Computed values

At the r2SCAN level, an O atom (neighbours Zn at 1.95 Å (which has 4 O), Zn at 1.95 Å (4 O), In at 2.16 Å (5 O), In at 2.29 Å (4 O); 4.57 Å from the defect) at an O vacancy holding one H (charge 0; as H on metal; the missing O was bonded to 1 In, 1 Ga and 1 Zn; nearest metals Zn at 1.9 Å, In at 2.3 Å, Ga at 3.2 Å, In at 3.7 Å and In at 3.8 Å) in amorphous InGaZnO4 of low density (5.24 g/cm³) (remark: not checked against measurements; a learned potential made the glass; it may ionize in a larger cell; this form is never the stable one in HSE06) shows an isotropic ¹⁷O hyperfine coupling of -97.0 MHz, a principal ¹⁷O hyperfine value (smallest in size) of -95.0 MHz, a principal ¹⁷O hyperfine value (middle in size) of -96.0 MHz and a principal ¹⁷O hyperfine value (largest in size) of -99.0 MHz.
At the HSE06 on r2SCAN geometries level, an O atom (neighbours Zn at 2.00 Å (which has 4 O), In at 2.11 Å (5 O), In at 2.17 Å (5 O), In at 2.26 Å (4 O); 2.55 Å from the defect) at an O vacancy holding one H (charge 0; as H on metal; the missing O was bonded to 2 In and 2 Zn; nearest metals In at 1.8 Å, In at 2.0 Å, In at 2.5 Å, Zn at 2.5 Å and Zn at 2.8 Å) in amorphous In-Ga-Zn oxide (In:Ga:Zn = 5:1:6) (remark: not checked against measurements; a learned potential made the glass; it may ionize in a larger cell; this form is never the stable one in HSE06) shows an isotropic ¹⁷O hyperfine coupling of -43.2 MHz, a principal ¹⁷O hyperfine value (smallest in size) of -34.4 MHz, a principal ¹⁷O hyperfine value (middle in size) of -34.8 MHz and a principal ¹⁷O hyperfine value (largest in size) of -60.3 MHz.
At the LAK on r2SCAN geometries level, an O atom (neighbours Ga at 1.81 Å (which has 3 O), Ga at 2.07 Å (5 O), In at 2.16 Å (5 O), Zn at 2.34 Å (5 O); 3.1 Å from the defect) at an O vacancy (charge +1; the missing O was bonded to 2 Ga and 1 Zn; nearest metals Ga at 1.6 Å, Ga at 1.8 Å, Zn at 2.5 Å, Ga at 3.4 Å and Zn at 3.5 Å) in In-Ga-Zn oxide (amorphous, 1:3:6 metal atomic ratio) (remark: not checked against measurements; a learned potential made the glass; this form is never the stable one in HSE06) shows an isotropic ¹⁷O hyperfine coupling of -19.7 MHz, a principal ¹⁷O hyperfine value (smallest in size) of -6.4 MHz, a principal ¹⁷O hyperfine value (middle in size) of -7.0 MHz and a principal ¹⁷O hyperfine value (largest in size) of -45.5 MHz.
At the LAK on r2SCAN geometries level, an O atom (neighbours Ga at 1.90 Å (which has 3 O), Ga at 1.91 Å (4 O), Ga at 1.97 Å (4 O); 2.18 Å from the defect) at an O vacancy (charge +1; the missing O was bonded to 3 Ga; nearest metals Ga at 1.9 Å, Ga at 1.9 Å, Ga at 2.1 Å, Ga at 3.5 Å and Ga at 3.6 Å) in amorphous In-Ga-Zn oxide (In:Ga:Zn = 1:3:2) (remark: not checked against measurements; a learned potential made the glass; this form is never the stable one in HSE06) shows an isotropic ¹⁷O hyperfine coupling of -89.0 MHz, a principal ¹⁷O hyperfine value (smallest in size) of -80.0 MHz, a principal ¹⁷O hyperfine value (middle in size) of -80.0 MHz and a principal ¹⁷O hyperfine value (largest in size) of -107 MHz.
According to HSE06 on r2SCAN geometries, an O atom (neighbours Ga at 1.81 Å (which has 3 O), Zn at 1.94 Å (4 O), Zn at 2.02 Å (4 O); 2.66 Å from the defect) at an O vacancy (charge +1; the missing O was bonded to 2 Ga and 1 Zn; nearest metals Ga at 1.4 Å, Ga at 1.7 Å, Zn at 2.6 Å, Zn at 3.1 Å and Zn at 3.2 Å) in non-crystalline Ga-Zn oxide of metal composition Ga:Zn = 1:5 (remark: not checked against measurements; a learned potential made the glass; the structure isn't a minimum in HSE06; this form is never the stable one in HSE06) has an isotropic ¹⁷O hyperfine coupling of -36.4 MHz, a principal ¹⁷O hyperfine value (smallest in size) of -16.9 MHz, a principal ¹⁷O hyperfine value (middle in size) of -17.3 MHz and a principal ¹⁷O hyperfine value (largest in size) of -75.0 MHz.
According to LAK on r2SCAN geometries, an O atom (neighbours In at 2.10 Å (which has 4 O), Zn at 2.13 Å (5 O), In at 2.27 Å (6 O), In at 2.29 Å (4 O); 3.31 Å from the defect) at an O vacancy holding one H (charge 0; as H on metal; the missing O was bonded to 2 In, 1 Ga and 1 Zn; nearest metals Zn at 1.9 Å, In at 1.9 Å, Zn at 2.7 Å, In at 2.7 Å and In at 3.5 Å) in In-Ga-Zn oxide (amorphous, 4:1:1 metal atomic ratio) (remark: not checked against measurements; a learned potential made the glass; it may ionize in a larger cell; this form is never the stable one in HSE06) has an isotropic ¹⁷O hyperfine coupling of -64.4 MHz, a principal ¹⁷O hyperfine value (smallest in size) of -55.0 MHz, a principal ¹⁷O hyperfine value (middle in size) of -55.3 MHz and a principal ¹⁷O hyperfine value (largest in size) of -83.0 MHz.
According to LAK on r2SCAN geometries, an O atom (neighbours Ga at 1.85 Å (which has 4 O), In at 2.03 Å (4 O), In at 2.13 Å (5 O); 5.2 Å from the defect) at an O vacancy holding one H (charge 0; as H on metal; the missing O was bonded to 1 In and 2 Ga; nearest metals Ga at 1.9 Å, In at 2.1 Å, Ga at 2.6 Å, Zn at 2.7 Å and In at 3.3 Å) in amorphous In-Ga-Zn oxide (In:Ga:Zn = 1:2:1) (remark: not checked against measurements; a learned potential made the glass; this form is never the stable one in HSE06) has an isotropic ¹⁷O hyperfine coupling of -25.6 MHz, a principal ¹⁷O hyperfine value (smallest in size) of -17.3 MHz, a principal ¹⁷O hyperfine value (middle in size) of -17.6 MHz and a principal ¹⁷O hyperfine value (largest in size) of -42.0 MHz.
At the LAK on r2SCAN geometries level, an O atom (neighbours Ga at 1.81 Å (which has 3 O), Zn at 1.99 Å (4 O), Zn at 2.11 Å (4 O), In at 2.30 Å (6 O); 3.06 Å from the defect) at an O vacancy (charge +1; the missing O was bonded to 1 In and 2 Ga; nearest metals Ga at 1.8 Å, Ga at 1.8 Å, In at 2.3 Å, Zn at 3.1 Å and Ga at 3.4 Å) in In-Ga-Zn oxide (amorphous, 1:1:2 metal atomic ratio) (remark: not checked against measurements; a learned potential made the glass; this form is never the stable one in HSE06) shows an isotropic ¹⁷O hyperfine coupling of -26.8 MHz, a principal ¹⁷O hyperfine value (smallest in size) of -17.5 MHz, a principal ¹⁷O hyperfine value (middle in size) of -17.9 MHz and a principal ¹⁷O hyperfine value (largest in size) of -45.0 MHz.
At the HSE06 on r2SCAN geometries level, an O atom (neighbours Ga at 1.87 Å (which has 4 O), Ga at 1.90 Å (3 O), Zn at 2.05 Å (4 O), Zn at 2.23 Å (5 O); 3.41 Å from the defect) at an O vacancy (charge +1; the missing O was bonded to 3 Ga; nearest metals Ga at 2.0 Å, Ga at 2.4 Å, Ga at 2.5 Å, Ga at 3.1 Å and Zn at 3.5 Å) in amorphous Ga-Zn oxide (Ga:Zn = 5:1) (remark: not checked against measurements; a learned potential made the glass; this form is never the stable one in HSE06) shows an isotropic ¹⁷O hyperfine coupling of -89.0 MHz, a principal ¹⁷O hyperfine value (smallest in size) of -78.0 MHz, a principal ¹⁷O hyperfine value (middle in size) of -78.0 MHz and a principal ¹⁷O hyperfine value (largest in size) of -110 MHz.
According to LAK on r2SCAN geometries, an O atom (neighbours Ga at 1.89 Å (which has 4 O), Ga at 1.91 Å (4 O), In at 2.17 Å (5 O); 3.03 Å from the defect) at an O vacancy (charge +1; the missing O was bonded to 3 In; nearest metals In at 1.8 Å, In at 2.1 Å, In at 2.3 Å, In at 3.1 Å and Ga at 3.3 Å) in amorphous In-Ga-Zn oxide (In:Ga:Zn = 2:1:1) (remark: not checked against measurements; a learned potential made the glass; it may ionize in a larger cell; this form is never the stable one in HSE06) has an isotropic ¹⁷O hyperfine coupling of -100 MHz, a principal ¹⁷O hyperfine value (smallest in size) of -91.0 MHz, a principal ¹⁷O hyperfine value (middle in size) of -91.0 MHz and a principal ¹⁷O hyperfine value (largest in size) of -119 MHz.
At the r2SCAN level, an O atom (neighbours Ga at 1.92 Å (which has 4 O), Zn at 2.02 Å (4 O), Zn at 2.03 Å (3 O), Zn at 2.10 Å (5 O); 2.88 Å from the defect) at an O vacancy (charge +1; the missing O was bonded to 1 In and 3 Zn; nearest metals Zn at 1.7 Å, Zn at 1.9 Å, In at 2.1 Å, Zn at 2.5 Å and Ga at 3.6 Å) in amorphous In-Ga-Zn oxide (In:Ga:Zn = 1:1:4) (remark: not checked against measurements; a learned potential made the glass; it may ionize in a larger cell; this form is never the stable one in HSE06) shows an isotropic ¹⁷O hyperfine coupling of -57.9 MHz, a principal ¹⁷O hyperfine value (smallest in size) of -50.1 MHz, a principal ¹⁷O hyperfine value (middle in size) of -50.5 MHz and a principal ¹⁷O hyperfine value (largest in size) of -73.3 MHz.
According to LAK on r2SCAN geometries, an O atom (neighbours Ga at 1.79 Å (which has 4 O), Zn at 1.93 Å (3 O), Zn at 1.96 Å (4 O); 3.35 Å from the defect) at an O vacancy (charge +1; the missing O was bonded to 4 Zn; nearest metals Zn at 1.9 Å, Zn at 1.9 Å, Zn at 2.1 Å, Zn at 2.8 Å and Ga at 3.3 Å) in non-crystalline Ga-Zn oxide of metal composition Ga:Zn = 1:1 (remark: not checked against measurements; a learned potential made the glass; this form is never the stable one in HSE06) has an isotropic ¹⁷O hyperfine coupling of -45.1 MHz, a principal ¹⁷O hyperfine value (smallest in size) of -35.2 MHz, a principal ¹⁷O hyperfine value (middle in size) of -35.8 MHz and a principal ¹⁷O hyperfine value (largest in size) of -64.4 MHz.
According to r2SCAN, an O atom (neighbours Ga at 1.94 Å (which has 4 O), Ga at 2.00 Å (4 O), Ga at 2.01 Å (4 O); 1.81 Å from the defect) at an O vacancy (charge +1; the missing O was bonded to 3 Ga; nearest metals Ga at 1.8 Å, Ga at 2.0 Å, Ga at 2.2 Å, Zn at 2.9 Å and Ga at 2.9 Å) in In-Ga-Zn oxide (amorphous, 1:4:1 metal atomic ratio) (remark: not checked against measurements; a learned potential made the glass; it may ionize in a larger cell; this form is never the stable one in HSE06) has an isotropic ¹⁷O hyperfine coupling of -115 MHz, a principal ¹⁷O hyperfine value (smallest in size) of -109 MHz, a principal ¹⁷O hyperfine value (middle in size) of -109 MHz and a principal ¹⁷O hyperfine value (largest in size) of -127 MHz.
At the LAK on r2SCAN geometries level, an O atom (neighbours Zn at 2.04 Å (which has 5 O), Zn at 2.08 Å (5 O), In at 2.13 Å (4 O), In at 2.18 Å (6 O); 2.88 Å from the defect) at an O vacancy (charge +1; the missing O was bonded to 3 In; nearest metals In at 2.1 Å, In at 2.3 Å, In at 3.0 Å, Zn at 3.4 Å and Zn at 3.4 Å) in In-Ga-Zn oxide (amorphous, 3:1:2 metal atomic ratio) (remark: not checked against measurements; a learned potential made the glass; it may ionize in a larger cell; this form is never the stable one in HSE06) shows an isotropic ¹⁷O hyperfine coupling of -43.3 MHz, a principal ¹⁷O hyperfine value (smallest in size) of -35.3 MHz, a principal ¹⁷O hyperfine value (middle in size) of -35.6 MHz and a principal ¹⁷O hyperfine value (largest in size) of -58.8 MHz.
According to r2SCAN, an O atom (neighbours Ga at 1.84 Å (which has 3 O), Ga at 1.88 Å (4 O), In at 2.10 Å (5 O); 3.09 Å from the defect) at an O vacancy (charge +1; the missing O was bonded to 3 Ga; nearest metals Ga at 1.8 Å, Ga at 2.5 Å, Ga at 2.7 Å, In at 3.0 Å and Ga at 3.3 Å) in non-crystalline In-Ga oxide of metal composition In:Ga = 1:1 (remark: not checked against measurements; a learned potential made the glass; it may ionize in a larger cell; this form is never the stable one in HSE06) has an isotropic ¹⁷O hyperfine coupling of -83.0 MHz, a principal ¹⁷O hyperfine value (smallest in size) of -76.0 MHz, a principal ¹⁷O hyperfine value (middle in size) of -77.0 MHz and a principal ¹⁷O hyperfine value (largest in size) of -97.0 MHz.
At the r2SCAN level, an O atom (neighbours Zn at 1.97 Å (which has 4 O), Zn at 2.14 Å (4 O), In at 2.25 Å (6 O), In at 2.34 Å (5 O), In at 2.62 Å (6 O); 2.53 Å from the defect) at interstitial H (charge 0; as H on metal; nearest metals Zn at 1.8 Å, Zn at 2.0 Å, In at 2.2 Å, Zn at 3.1 Å and Zn at 3.1 Å) in amorphous In-Zn oxide (In:Zn = 1:2) (remark: a learned potential made the glass; the structure isn't a minimum in HSE06; this form is never the stable one in HSE06) shows an isotropic ¹⁷O hyperfine coupling of -17.2 MHz, a principal ¹⁷O hyperfine value (smallest in size) of -2.2 MHz, a principal ¹⁷O hyperfine value (middle in size) of -2.6 MHz and a principal ¹⁷O hyperfine value (largest in size) of -46.7 MHz.